* (C<sub>2</sub>H<sub>5</sub>ON)(As<sub>4</sub>O<sub>6</sub>) in #2, species: CO2, start: crystal: r2SCAN+D3 (remark: the crystal is unstable) mean reaction energy for full CO<sub>2</sub> release -0.20 eV per molecule